## C15 CaIr₂
r²SCAN results
colour CIELAB (L*): 87
colour CIELAB (a*): 0.00
colour CIELAB (b*): 1
colour CIELAB (C*): 1

## RaNb5O8 (P4/m)
r²SCAN results
colour CIELAB (L*): 68
colour CIELAB (a*): 1
colour CIELAB (b*): 3
colour CIELAB (C*): 3

## Mg₅PtIn (P4/mmm)
r²SCAN results
colour CIELAB (L*): 86
colour CIELAB (a*): 0.00
colour CIELAB (b*): 1
colour CIELAB (C*): 1

## Ti₂Nb₃Al₃ (Pmmm)
r²SCAN results
colour CIELAB (L*): 79
colour CIELAB (a*): 1
colour CIELAB (b*): 1
colour CIELAB (C*): 2

## Mg3Ag4Ga (Immm)
r²SCAN results
colour CIELAB (L*): 90
colour CIELAB (a*): 0.00
colour CIELAB (b*): 1
colour CIELAB (C*): 1

## Pb₂Sb₂O₇ (Fd3̄m)
r²SCAN results
colour CIELAB (L*): 47
colour CIELAB (a*): -2
colour CIELAB (b*): 1
colour CIELAB (C*): 2

## Ba₂AuZn₃ (Fmmm)
r²SCAN results
colour CIELAB (L*): 85
colour CIELAB (a*): -2
colour CIELAB (b*): 7
colour CIELAB (C*): 7

## Sc₃Au₂In (P3̄m1)
r²SCAN results
colour CIELAB (L*): 74
colour CIELAB (a*): 1
colour CIELAB (b*): 3
colour CIELAB (C*): 3